First-principles data

Lu2CBr2 (R-3m) by r2SCAN+D4 => energy of formation -1.55 eV per atom
tetragonal thorium technetium silicide (ThTc₂Si₂) (I4/mmm) by anisotropic Eliashberg theory in r2SCAN => superconducting temperature by anisotropic Eliashberg theory in r2SCAN 5.1 K
monoclinic lanthanum titanium niobium oxide (LaTiNbO₆) (Pc) by r²SCAN => energy of formation -3.39 eV per atom
rhombohedral InGeTe₃ (R3̄) by an independent-particle absorption spectrum (r2SCAN, shifted to HSE06's gap) (remark: by direct transitions alone, 0.35 eV above the indirect gap) => photon energy at which absorption reaches 1 per μm 1.35 eV
CuIn5S8 (F-43m) by r2SCAN, of the electrons alone, at long wavelengths => refractive index 2.740, birefringence 0.000
YbRu2P2 (I4/mmm) by r²SCAN => net moment 0.00 μB per atom
Tl2Cu2TiS4 (P42/mcm), temperature: 300 by Boltzmann equation in PET-MAD, on a structure that the potential relaxed and DFT didn't => share of the lattice thermal conductivity that is tunnelling between modes at 300 K by the Boltzmann equation in a learned potential 21 %, share of the heat-carrying phonons' scattering that is by four-phonon collisions at 300 K by the Boltzmann equation in a learned potential 28 %, free path beyond which half of the heat is carried at 300 K by the Boltzmann equation in a learned potential 2.9 nm
orthorhombic VRh intermetallic (Cmmm) by GGA-PBEsol => phonon-limited resistivity at 300 K along the best direction 18.29 μΩ cm, ratio of the highest to the lowest resistivity by direction 1.70, phonon-limited resistivity at 77 K by Ziman's formula 2.78 μΩ cm, rise of the phonon-limited resistivity with temperature at 300 K 0.38 % per K, Drude lifetime of the electrons at 300 K 13.1 fs, plasma energy in PBEsol 4.06 eV
orthorhombic Cu₂MgGeSe₄ (Pmn2₁) by the Wannier-Mott model (on r2SCAN's masses and permittivity) => radius of the exciton by the Wannier-Mott model 52.1 Å, binding energy of the exciton by the Wannier-Mott model 0.016 eV
orthorhombic barium strontium germanide (Ba₃Sr₂Ge₃) (Fmmm) by r²SCAN => volume 36.0 Å³ per atom
monoclinic lanthanum lutetium aluminum oxide (LaLuAl₂O₆) (P2₁/m) by r²SCAN => net moment 0.00 μB per atom
orthorhombic NH₄CdCl₃ (Pnma) by r2SCAN+rVV10 => density 3.01 g/cm³, energy above competing phases -7 meV/atom, cohesive energy 3.11 eV/atom [experimental value: density = 2.93 g/cm³ (orthorhombic, 298 K)]
triclinic LiPa₇As₄S₁₂ (P1) by r²SCAN => volume 24.6 Å³ per atom
trigonal rubidium indium tungsten oxide (RbInW₂O₈) (P3̄m1) by HSE06, of the electrons alone, at long wavelengths => birefringence 0.032, refractive index 1.614
tetragonal aluminum chromium telluride (AlCrTe₂) (I4̄2d) by r2SCAN+rVV10 => net moment 0.00 μB per atom
Ba3Zn2As2O2 (R-3m) by G0W0 with spin-orbit coupling => calculated band gap 1.52 eV